Simulation summary

With r2SCAN meta-GGA, we obtain for Au$_2$Cu$_2$Mg (C2/m) a resistivity times mean free path along worst axis of 9.49 ×10⁻¹⁶ Ω m².
With r2SCAN+rVV10, we obtain for Bi$_3$Ga$_2$In$_4$ (P$\bar{1}$) a resistivity times mean free path along worst axis of 20.1 ×10⁻¹⁶ Ω m².
Calculations on PtCo$_5$Ti$_6$ (Immm) with r2SCAN meta-GGA yield a resistivity times mean free path along worst axis of 15.3 ×10⁻¹⁶ Ω m² and a spin polarisation of current of 32 %.
With r2SCAN meta-GGA, we obtain for In$_2$PdBa (Cmcm) a resistivity times mean free path along worst axis of 21.6 ×10⁻¹⁶ Ω m².
With r2SCAN meta-GGA, we obtain for In$_3$PdMg$_{12}$ (P4/mmm) a resistivity times mean free path along worst axis of 14.0 ×10⁻¹⁶ Ω m².
With r2SCAN meta-GGA, we obtain for Sn$_2$Pd$_9$Zr (P4/mmm) a resistivity times mean free path along worst axis of 35.2 ×10⁻¹⁶ Ω m².
With r2SCAN meta-GGA, we obtain for ZnIr$_3$Mg$_2$Y$_3$ (Amm2) a resistivity times mean free path along worst axis of 23.9 ×10⁻¹⁶ Ω m².
Calculations on RhMn$_4$Ti$_5$ (P4/mmm) with r2SCAN meta-GGA yield a resistivity times mean free path along worst axis of 64.8 ×10⁻¹⁶ Ω m².
Calculations on SnCoY (Pnma) with r2SCAN meta-GGA yield a resistivity times mean free path along worst axis of 51.9 ×10⁻¹⁶ Ω m².
Calculations on Y2CuAu4Al3 (P-4m2) with r2SCAN meta-GGA yield a resistivity times mean free path along worst axis of 27.0 ×10⁻¹⁶ Ω m².
Calculations on Zn$_8$Au$_5$Pt (I$\bar{4}$) with r2SCAN meta-GGA yield a resistivity times mean free path along worst axis of 13.8 ×10⁻¹⁶ Ω m².
With r2SCAN meta-GGA, we obtain for CrTi$_2$ (I4/mmm) a resistivity times mean free path along worst axis of 25.8 ×10⁻¹⁶ Ω m².
With r2SCAN meta-GGA, we obtain for AlZn$_2$Au$_8$ (C2/m) a resistivity times mean free path along worst axis of 14.4 ×10⁻¹⁶ Ω m².
With r2SCAN+rVV10, we obtain for BiGaLa$_4$O (Cmcm) a resistivity times mean free path along worst axis of 49.2 ×10⁻¹⁶ Ω m² and a spin polarisation of current of 18 %.
Calculations on Pd$_6$FeMn (P4/mmm) with r2SCAN meta-GGA yield a resistivity times mean free path along worst axis of 11.4 ×10⁻¹⁶ Ω m² and a spin polarisation of current of 47 %.
With r2SCAN meta-GGA, we obtain for Ca3GaGe3 (Imm2) a resistivity times mean free path along worst axis of 80.9 ×10⁻¹⁶ Ω m².
With r2SCAN meta-GGA, we obtain for Sn$_4$Rh$_5$Ca$_2$ (Fmmm) a resistivity times mean free path along worst axis of 66.8 ×10⁻¹⁶ Ω m².
Calculations on BaMg4Ge2Si (P4/mmm) with r2SCAN meta-GGA yield a resistivity times mean free path along worst axis of 153 ×10⁻¹⁶ Ω m².
With r2SCAN meta-GGA, we obtain for PdCuSe$_3$ (P2$_1$/m) a resistivity times mean free path along worst axis of 82.6 ×10⁻¹⁶ Ω m².
With r2SCAN meta-GGA, we obtain for IrZr$_2$Si$_2$ (Immm) a resistivity times mean free path along worst axis of 24.5 ×10⁻¹⁶ Ω m².
With r2SCAN meta-GGA, we obtain for Pb$_3$NiLa$_5$ (P6$_3$/mcm) a resistivity times mean free path along worst axis of 65.1 ×10⁻¹⁶ Ω m² and a spin polarisation of current of 44 %.
Calculations on Pd$_8$GeBi$_2$ (Immm) with r2SCAN meta-GGA yield a resistivity times mean free path along worst axis of 23.3 ×10⁻¹⁶ Ω m².
Calculations on InNb$_4$C$_2$P (P$\bar{6}$m2) with r2SCAN meta-GGA yield a resistivity times mean free path along worst axis of 25.5 ×10⁻¹⁶ Ω m².
Calculations on Al$_4$Ag$_6$Y (P$\bar{6}$m2) with r2SCAN meta-GGA yield a resistivity times mean free path along worst axis of 16.8 ×10⁻¹⁶ Ω m².